Calculated properties

Formula & Symmetry & Theory & Net magnetic moment [μB/atom] \\
\hline
hexagonal Sn$_{2}$Fe$_{3}$Mn$_{3}$ & P-6m2, No. 187 & DFT-PBE & 1.39 \\